Calculated properties

Crystal & Symmetry & System & Method & Remark & Result & experiment \\
\hline
ZnHPO$_4$·H$_2$O & P$\bar{1}$ & element: O, site: O2 & the Bethe-Salpeter equation for an X-ray absorption spectrum (on r2SCAN's bands) & at one of O's 15 sites & Bethe–Salpeter O 1s photoabsorption cross section at the lowest-energy peak 2.96 Mb & - \\
WNb$_2$Si$_2$ & P4/mbm & - & r²SCAN & - & volume 15.3 Å³/atom & - \\
Heusler AlVCo$_2$(211) slab & - & - & r²SCAN & - & surface energy σ 3.04 J/m^2 & - \\
Sn$_3$Zr$_5$B(11$\bar{2}$0) slab & P6$_3$/mcm & - & r²SCAN & - & surface energy σ 1.57 J/m^2 & - \\
Sb$_2$AsS$_2$ & C2/m & - & r2SCAN+D4 & - & magnetization M 0.00 μ_B/atom & - \\
ZnPm$_6$Se$_4$ & Cmcm & - & Meep, on r2SCAN & - & WGP extinction ratio at 365 nm 11.0 dB; optical transmission through the wire-grid polarizer (WGP) at 365 nm 62 % & - \\
TiRb$_2$TeO$_6$ & R3 & - & a model fitted to full electron-phonon transport (PBEsol, on bands fitted to HSE06's, with spin-orbit coupling) & - & peak directionally averaged thermoelectric power factor for holes, predicted by a model fit to full matrix elements 1.0 μW/(cm K²) & - \\
TiPr$_3$Sb$_5$ & P6$_3$/mcm & - & r²SCAN & 4f moments left out & magnetization M 0.00 μ_B/atom & - \\
Ti$_2$MnS$_6$ & P$\bar{3}$1m & - & HSE06 & - & calculated energy band gap 0.73 eV & - \\
ZnMgS$_2$ & P$\bar{4}$m2 & - & r2SCAN+rVV10 & - & largest longitudinal-mode acousto-optic figure of merit 0.65 10⁻¹⁵ s³/kg; Brillouin figure (n⁷p²/ρv)_max 52.1 10⁻⁹ m² s/kg; pressure derivative of the average refractive index (dn/dP) 1.17 10⁻³ per GPa; maximum stress-optic coefficient 14.2 per TPa & - \\
cobalt(III) phosphate & Cc & - & PBEsol+DMFT at 600 K with no U on the anions, paramagnetic, at long wavelengths & - & long-wavelength refractive index from DMFT 1.582 & - \\
barium zinc tantalate & P$\bar{3}$m1 & temperature: 300 & HSE06 & - & component of the lattice thermal conductivity tensor along c at 300 K (DFT-HSE06, BTE) 3.71 W m-1 K-1 & thermal conductivity 3.9 W/(m K) (complex perovskite, ceramic) \\
Hf7TiO16 & P-1 & - & HSE06 & - & volume 11.3 Å³/atom & - \\
LaTlTe$_2$ & R$\bar{3}$m & - & r2SCAN+rVV10 & - & volume 37.3 Å³/atom & - \\
Al$_2$Fe$_2$Bi$_2$O$_9$ & Pbam & - & r2SCAN+U & - & bulk modulus B 101 GPa & - \\
Cd$_2$MgTe$_3$ & Imm2 & - & Boltzmann equation in r2SCAN+rVV10 & - & wave-like tunneling fraction of the lattice thermal conductivity at 300 K from the Boltzmann transport equation with r2SCAN 1.55 %; κ$_L$ anisotropy (max/min) at 300 K from the r²SCAN phonon BTE 1.20; r2SCAN BTE phonon thermal conductivity κ$_{ph}$ in the direction of poorest heat conduction at 300 K 3.83 W m-1 K-1; ⟨Γ/ω⟩ (phonon BTE, r2SCAN, 300 K) 1.80 %; average lattice thermal conductivity at 300 K (r2SCAN+rVV10) 4.2 W m-1 K-1 & - \\